With DSH, we obtain for Ag2GeO3 (P212121) a theoretical band gap of 2.25 eV. As measured, Ag2GeO3 (phase not stated) has a band gap of 1.8 eV.
Calculations on ZrMo2O8 (P-3m1) with r2SCAN+D3(BJ) yield a theoretical band gap of 3.62 eV.
With B3LYP, we obtain for Al$_{3}$PAs$_{2}$ (Imm2) (-3% (001) biaxial strain) a theoretical band gap of 2.51 eV.
With DSH, we obtain for Zn$_{2}$CaO$_{3}$ (Immm) a theoretical band gap of 3.94 eV.
Calculations on RbPtO6I (P312) with DFT-HSE06 yield a theoretical band gap of 3.85 eV.
Calculations on ordered Sn$_{0.25}$Ge$_{0.125}$Si$_{0.625}$ (R3m) with TM (remark: doubtful: the gap is so narrow that the bands may be crossed or inverted) yield a theoretical band gap of 0.05 eV.
With DFT-HSE06, we obtain for ZnIn$_{2}$MgF$_{6}$ (Fm$\bar{3}$m) a theoretical band gap of 3.66 eV.
With DFT-PBEsol, we obtain for AlBPSb (P3m1) (+2% (0001) biaxial strain) a theoretical band gap of 0.71 eV.
Calculations on Sr2SnGe2 (P2/m) with DFT-HSE06 yield a theoretical band gap of 0.00 eV.
With WC, we obtain for LaSc2Cu (P4mm) (on the lattice of LaY2Cu) a theoretical band gap of 0.00 eV.
With DFT-r2SCAN, we obtain for Sc2ZnSb (Amm2) (on the lattice of Y2ZnSb) a theoretical band gap of 0.00 eV.
With vdW-DF3-opt1, we obtain for AgScBa$_{2}$O$_{4}$ (P4/mmm) a theoretical band gap of 1.97 eV.
With ωB97X, we obtain for HgSnS$_{2}$ (R3m) a theoretical band gap of 5.24 eV.
Calculations on BiMg$_{2}$Sr$_{4}$AsSb$_{2}$ (Pm) with HLE17 yield a theoretical band gap of 1.05 eV.
With MS1, we obtain for BiSb3O8 (C2) a theoretical band gap of 2.63 eV.
Calculations on Sc3CuIn2Al3 (P-62m) with DFT-r2SCAN yield a theoretical band gap of 0.00 eV.
Calculations on RhLa$_{2}$Se (P4/mmm) with r2SCAN+SOC yield a theoretical band gap of 0.00 eV.
With DD-PBE0, we obtain for SnAg$_{3}$F$_{7}$ (Cm) (P = 4 GPa) a theoretical band gap of 3.91 eV.
With DFT-PBEsol, we obtain for CdZn$_{4}$S$_{3}$Se$_{2}$ (I4mm) a theoretical band gap of 0.00 eV.
Calculations on SrO$_{2}$ (strontium peroxide) (P4$_{2}$/mnm) with TPSS yield a theoretical band gap of 3.71 eV.
With MS1, we obtain for Zn$_{3}$HfAl$_{2}$ (P4/mmm) a theoretical band gap of 0.00 eV.
Calculations on NbAl3 (Pm-3m) with DFT-HSE06 yield a theoretical band gap of 0.00 eV. As measured, NbAl3 (tI8 (Al3Ti type), I4/mmm) has a band gap of 0 eV (a metal, no gap).
With DFT-HSE06, we obtain for Ba$_{5}$P$_{4}$ (Cmce) (under biaxial strain of +3% in the (001) plane, other dimensions fixed) a theoretical band gap of 1.64 eV.
With WC, we obtain for Mo$_{5}$V (Cmmm) a theoretical band gap of 0.00 eV.
Calculations on AlTlZnSe$_{3}$Te (P1) (-1.5% (001) biaxial strain) with evGW@r2SCAN yield a theoretical band gap of 1.52 eV.
With LMBJ, we obtain for MgK$_{2}$H$_{3}$F (Immm) (P = 1.5 GPa) a theoretical band gap of 6.98 eV.
Calculations on ZnCdMg$_{2}$O$_{4}$ (P$\bar{4}$m2) with DFT-HSE06 yield a theoretical band gap of 2.93 eV.
With DFT-HSE06, we obtain for SnMoTi$_{2}$ (Ama2) a theoretical band gap of 0.00 eV.
With WC, we obtain for GeC (germanium carbide) (R$\bar{3}$m) a theoretical band gap of 0.38 eV.
Calculations on PbNiO$_{3}$ (R$\bar{3}$) with TASK yield a theoretical band gap of 1.35 eV.
With DFT (LDA), we obtain for Al$_{3}$Ta$_{2}$ (P4/m) a theoretical band gap of 0.00 eV.
With DFT-HSE06, we obtain for TiCo2P2 (P-3m1) a theoretical band gap of 0.00 eV.